Computed values

Sr2TaMoO6 in I4/m by HSE06 => theoretical Eg^dir 2.37 eV
Nb₆MnFe in I4/mmm, tetragonal by r²SCAN => average Bader charge of Nb 0.19 e, average Bader charge of Mn -0.45 e, average Bader charge of Fe -0.70 e
Ba₂TeSe in R3m, rhombohedral by r2SCAN+rVV10 => selenium 4p occupation number per atom 5.5, normalized first moment of the occupied Se 4p projected density of states about the VBM -1.11 eV
Ba₂Mg₂P₃ in C2/m, monoclinic by r²SCAN => r2SCAN gap without SOC 0.59 eV